Co8FeAg in P2/c, No. 13, 2/2 superlattice | hybrid DFT (HSE06) | mean density of states in a window of roughly ±0.4 eV centred on EF: 0.270 states/eV per atom | spin polarization near the Fermi level: -18.18 % | highest spin magnetic moment among all atomic sites: 3.129 μB
TiSnS4 in C2/m | HSE06+D3(BJ) (remark: doubtful: it includes the strain energy of another functional's geometry) | formation enthalpy: -0.99 eV/atom
TiCoPdIn in P4/nmm, No. 129 | v2-sregTM | mean density of states in a window of roughly ±0.4 eV centred on EF: 0.601 states/eV per atom | spin polarization near the Fermi level: 18.17 % | highest spin magnetic moment among all atomic sites: 0.810 μB
AuIn2Sn2Sb in P2/m, 1 + 1 superlattice | DFT (r2SCAN) | formation enthalpy: -0.02 eV/atom
Sr2Y2CuAgSeSTe4 in Cm, No. 8, 2/2 superlattice | MACE-MPA-0 (machine-learned potential) | formation enthalpy: -1.34 eV/atom
Sc3Ru2Co in P4/mmm | DFT (r2SCAN) (remark: doubtful: it includes the strain energy of another functional's geometry) | formation enthalpy: -0.48 eV/atom
Cu6SiGe in P21/m, 2 + 2 superlattice | PET-MAD-S 1.6 (machine-learned potential) | G_Hill: 55.93 GPa | E_Hill: 147.1 GPa | Poisson's ratio (Voigt–Reuss–Hill average): 0.315 | longitudinal sound speed in the polycrystalline material: 4.972 km/s | aggregate shear-wave velocity VS: 2.584 km/s | Debye temperature derived from elastic moduli: 376.7 K
ZrNbVMn in Pmma, No. 51, 2/2 superlattice | BEEF-vdW | formation enthalpy: 0.03 eV/atom
ordered Ta0.5Nb0.5Ir3 in P-6m2, No. 187, 1/1 superlattice | LAK (remark: doubtful: it includes the strain energy of another functional's geometry) | formation enthalpy: -0.73 eV/atom
Nb5RuSiGe in Pmm2, No. 25, 1/1 superlattice | vdW-DF-cx | mean density of states in a window of roughly ±0.4 eV centred on EF: 0.543 states/eV per atom
SrYO2Br in I4mm | vdW-DF2 | calculated bandgap energy: 2.54 eV
CaMg2Se3 in P-3m1, No. 164 | PET-OMat-S+D3(BJ) (machine-learned potential) | C44: 47.72 GPa | highest phonon frequency at q = 0 for the cell used in the calculation: 315.6 cm⁻¹ | Poisson's ratio (Voigt–Reuss–Hill average): 0.217 | longitudinal sound speed in the polycrystalline material: 5.347 km/s | aggregate shear-wave velocity VS: 3.215 km/s | Debye temperature derived from elastic moduli: 379.8 K
CoIrAl2 in P4/mmm, No. 123, 4/4 superlattice | DFT-PBEsol | magnetization M: 0.04 Bohr magnetons per atom
HfZrCN in P-3m1, 4 + 4 superlattice | DFT-PBEsol | mean density of states in a window of roughly ±0.4 eV centred on EF: 0.226 states/eV per atom
AgAuAl2S4 in P3m1, No. 156, 1/1 superlattice | hybrid DFT (HSE06) | V/N: 18.3 Å³ per atom
AgCd5 in P4/mmm, No. 123 | DFT-PBEsol | V/N: 19.7 Å³ per atom
ordered HfZrCSe0.5S0.5 in P-6m2, No. 187, 3/3 superlattice | DFT (r2SCAN) | mean density of states in a window of roughly ±0.4 eV centred on EF: 0.213 states/eV per atom
VFeNi2 in P4/mmm, No. 123 | PET-OMat-S (machine-learned potential) | incompressibility: 167 GPa
PtAuIn3 in P2/c, 2 + 2 superlattice | PET-MAD-S 1.6 (machine-learned potential) | G_Hill: 16.37 GPa | E_Hill: 45.56 GPa | Poisson's ratio (Voigt–Reuss–Hill average): 0.392 | longitudinal sound speed in the polycrystalline material: 2.833 km/s | aggregate shear-wave velocity VS: 1.196 km/s | Debye temperature derived from elastic moduli: 145.1 K
Hf2ZrScNb4 in Cmm2, 1 + 1 superlattice | DFT-PBEsol | mean density of states in a window of roughly ±0.4 eV centred on EF: 1.450 states/eV per atom
TiMoMgC in P63mc, No. 186 | HSE12 | mean density of states in a window of roughly ±0.4 eV centred on EF: 0.399 states/eV per atom
Hf2Zr2C in P4/mmm, No. 123, 3/3 superlattice | DFT (r2SCAN) | D_calc: 9.474 g/cm³ | average nearest-neighbor distance: 2.472 Å | unit-cell edge length a: 4.607 Å | cell parameter along the c axis: 13.66 Å | average distance between Zr and its 2 nearest neighbours: 2.465 Å | average distance between Hf and its 2 nearest neighbours: 2.587 Å
Ca2In2S5, sheet | HSE12 (remark: doubtful: the run may have ended in a false, metastable or unconverged electronic or spin state) | calculated bandgap energy: 2.18 eV
HfTiNi3CuGa2 in P3m1, No. 156, 1/1 superlattice | PET-OMat-S (machine-learned potential) | formation enthalpy: -0.48 eV/atom